DFT results

Formula  Space group  Case  Theory  net magnetization [Bohr magnetons per atom]  experiment
orthorhombic GdPt2Ge  Pnma, No. 62  -  PBE+U  1.79  -
CrBr3  R-3  -  r²SCAN  0.75  saturation moment per atom 0.75 μB
tetragonal VZn2Ge  P4/mmm, No. 123  -  GGA-PBE  0.23  -
monoclinic TiMn5O8  C2/m, No. 12  -  PBE+U  0.41  -
MnFeTi4O8  F-43m  -2% biaxial strain in the (001) plane  GGA-PBEsol  0.48  -
cubic NiCu2  Fm-3m, No. 225  constrained to the NiPt2 lattice  r²SCAN  0.00  -
monoclinic NbMo2CrN4  P2/m, No. 10  (100) plane strained biaxially by -1.5%  AM05  0.00  -
tetragonal Mn3Se2  P4mm, No. 99  +4.5% shear, axes [100] and [001]  GGA-PBEsol  1.17  -